Calculated properties

DFT (PBE) predicts that LuPdPb in P-62m has a magnetic moment per atom of 0.00 μ_B/atom.

r2SCAN+rVV10 gives Lu2Ni2I in P63/mmc a magnetic moment per atom of 0.00 μ_B/atom.

r2SCAN+rVV10 gives BaCuBi in P63/mmc a magnetic moment per atom of 0.00 μ_B/atom.

rev-vdW-DF2 gives perovskite KMgF3 in Pm-3m a magnetic moment per atom of 0.00 μ_B/atom.

r2SCAN meta-GGA gives Ac2BiPo in R-3m a magnetic moment per atom of 0.00 μ_B/atom.

r2SCAN+rVV10 predicts that LiAlCl4 in P-42c has a magnetic moment per atom of 0.00 μ_B/atom.

HSE06 hybrid DFT predicts that BiMg2O2(PO4) in Cmcm has a magnetic moment per atom of 0.00 μ_B/atom.

DFT (PBE) predicts that ordered Ba0.5Sr0.5Al2 in F-43m has a magnetic moment per atom of 0.00 μ_B/atom.

r2SCAN meta-GGA gives ScGaO3 in P63cm a magnetic moment per atom of 0.00 μ_B/atom.

r2SCAN+D4 predicts that Li6NBr2F in Fm-3m has a magnetic moment per atom of 0.00 μ_B/atom.

r2SCAN+rVV10 gives Zn3Al2Te6 in R3 a magnetic moment per atom of 0.00 μ_B/atom.

r2SCAN+rVV10 gives LiAl(CO3)2 in R-3 a magnetic moment per atom of 0.00 μ_B/atom.

r2SCAN+rVV10 predicts that M-type LuTaO4 in C2/c has a magnetic moment per atom of 0.00 μ_B/atom.

r2SCAN meta-GGA gives ThAg2P2 in P-3m1 a magnetic moment per atom of 0.00 μ_B/atom.

r2SCAN+rVV10 predicts that Ca4GeS5 in P2_1/m has a magnetic moment per atom of 0.00 μ_B/atom.

DFT (PBEsol) gives HoAlSiO in P4/nmm (remark: 4f moments left out) a magnetic moment per atom of 0.00 μ_B/atom.